First-principles data

rutile RuO2(100)/tetragonal ZnGeP2(110) by r2SCAN+rVV10 (remark: this method failed a lab check: work of separation) → work of separation (WoS) 1.62 J m-2
Au2Pb/diamond(001) interface by r²SCAN → interfacial energy 4.78 J m-2
TaN(10-10) [P-6m2]/cubic Cs2TeCl6(100) by r2SCAN+rVV10 → shortest interatomic distance across the interface 3.13 Å, interface dipole potential step ΔV 0.41 eV
Gd3Si5 on Si(110), with segregated Sr by r2SCAN with HSE06 band edges (remark: this method failed its lab check; 4f levels left out) → φ_Bn 0.42 eV, φ_Bp 0.70 eV
substitutional Y on the Ti site at the Ti(0001)/4H-SiC(0001) interface, impurity sheet density 3.05×10¹⁴ cm⁻² by r²SCAN (remark: the contact is strongly strained; an idealized interface; this method failed its lab check on Si and Ge) → ΔE_seg (bulk Ti → interface) 0.13 eV
P-3m1 HfSe2(0001) on P63/mmc BN(0001) by r2SCAN+rVV10 → work of separation (WoS) 0.31 J m-2, shortest interatomic distance across the interface 3.41 Å, interface dipole potential step ΔV 0.24 eV
film of crystalline Ta3MoN4 on HfO2, with 7 O/nm² at the interface by r²SCAN (remark: a learned potential made the glass; this method failed its lab check) → effective workfunction Φ_eff 5.235 eV
amorphous SiO2/predominantly crystalline HfO2 with an oxide layer of 50% gallium and 50% lithium by r²SCAN (remark: a learned potential made the glass) → Vth change -0.603 V, thickness increase 1.525 Å, formation energy per cation from the crystalline oxide -0.223 eV
InxGa1−xAs (x = 0.6875)–MgSe heterointerface on InP(110) by HSE06 with spin–orbit coupling (remark: this method failed a lab check: barrier for electrons) → conduction-band offset (MgSe minus In0.6875Ga0.3125As) 1.104 eV
Ga(010) on HfO2(001) (tetragonal zirconia structure) by r2SCAN+rVV10 → interfacial spacing d 1.67 Å
Ti2Pd3/Ge(001) interface by r2SCAN with HSE06 band edges (remark: this method failed its lab check) → φ_Bn 0.62 eV, φ_Bp 0.03 eV
cubic YbHg(110)/pyrochlore La2Zr2O7(110) by r2SCAN+rVV10 (remark: this method failed a lab check: work of separation) → work of separation (WoS) 1.03 J m-2
P-3m1 Sc2C(01-11) on C2/c Y2SiO5(10-1) by r2SCAN+rVV10 with HSE06 band edges (remark: this method failed a lab check: a barrier's change between two metals on one substrate) → φ_Bn 1.32 eV, φ_Bp 5.24 eV
P63/mmc C(0001) on Pmc21 AlGaN2(010) [wurtzite (10-10)] by r2SCAN+rVV10 with HSE06 band edges (remark: this method failed a lab check: a barrier's change between two metals on one substrate) → φ_Bn 2.51 eV, φ_Bp 1.88 eV
In0.1875Al0.375Ga0.4375N–GaN heterointerface on GaN(10−10) by HSE06 with spin–orbit coupling → conduction-band offset (GaN minus In0.1875Al0.375Ga0.4375N) 0.103 eV, calculated energy gap of In0.1875Al0.375Ga0.4375N 3.220 eV, calculated energy gap of GaN 3.222 eV
Im-3m Mo(110) on P-31m CaSb2O6(11-20) by r2SCAN+rVV10 (remark: this method failed a lab check: work of separation) → work of separation (WoS) 3.86 J m-2